Simulation summary

compound; space group; case; theory; remark; specific surface energy [J/m²]; lab value
CuPt-ordered Ga0.5Al0.5As; R3m, #160; (11-20)-oriented surface, 8.0 Å thick layer; r2SCAN+rVV10; doubtful: it includes the strain energy of another functional's geometry; 0.9; -
BaLaGaO4; I4mm; (100) surface, 6.0 Å film; optB88-vdW; doubtful: it includes the strain energy of another functional's geometry; 1.3; -
rhombohedral Ca2N; R-3m, #166; (11-20)-oriented surface, 3.6 Å thick layer; r2SCAN+D4; doubtful: it includes the strain energy of another functional's geometry; 0.7; -
monoclinic ordered Mg0.5Zn0.5O; C2/m, #12; (010)-oriented surface, 7.5 Å thick layer; PET-OMAD-S (machine-learned potential); -; 1.9; -
trigonal CrMo3C2N2; P-3m1, #164; (11-20)-oriented surface, 4.2 Å thick layer; LDA; doubtful: it includes the strain energy of another functional's geometry; 3.6; -
B27 TiSi; -; (001)-oriented surface, 9.9 Å thick layer; PET-MAD-S 1.6 (machine-learned potential); -; 2.5; -
TaMoN; P4/nmm; (100) surface, 7.7 Å film; SevenNet-0 (machine-learned potential); -; 2.5; -
trigonal Co2NiSi6; P-3m1, #164; (10-10)-oriented surface, 13.1 Å thick layer; PBE; -; 1.8; -
MnGaGe; P4/nmm; (100) surface, 5.9 Å film; SevenNet-l3i5 (machine-learned potential); -; 0.8; -
orthorhombic TiPtSi2; Pmc2_1, #26; (010)-oriented surface, 13.3 Å thick layer; PBE; -; 1.5; -
hcp Zn; P63/mmc; (11-20) surface, 9.2 Å film; LDA; doubtful: it includes the strain energy of another functional's geometry; 1.5; Zn (hcp, P63/mmc): mean surface energy = 0.8 J/m²
monoclinic Sc2InN3; C2/m, #12; (100)-oriented surface, 14.4 Å thick layer; CHGNet 0.3.0+D3(BJ) (machine-learned potential); -; 1.5; -